DFT results

A sheet of SnPt2TeS2Se3 was studied in PBEsol (remark: doubtful), where its electron affinity χ equals 4.69 eV.